When a slab model of the orthorhombic Pca21 ZrO2 (101) surface (free-standing, 7 cation layers) (bare slab, polar direction along c) is calculated with HSE06 on r2SCAN+rVV10 geometries (remark: not checked against measurements), the energy of the uncleaved crystal above the bulk monoclinic phase (space group P21/c) is 62.7 meV per cation.

We ran HSE06 on r2SCAN+rVV10 geometries on a free-standing (111) film of 3 cation layers cut from rhombohedral (R3) HfO2 (indexed on a 5.1 × 5.1 × 5.1 Å cell, bare, faces named by its polarization as cut) (remark: not checked against measurements) and found that its energy of the uncleaved crystal above the bulk monoclinic phase (space group P21/c) is 210.9 meV per cation.

We ran PBEsol on r2SCAN+rVV10 geometries on a free-standing (101) slab of nonpolar orthorhombic (Pbcn) Hf0.5Zr0.5O2 with 5 cation layers (indexed with a = 4.9 Å, b = 5.7 Å, c = 5.2 Å, alternating Hf/Zr layers, no adsorbates) (remark: not checked against measurements) and found that its energy of the uncleaved crystal above the bulk monoclinic phase (space group P21/c) is 146.2 meV per cation.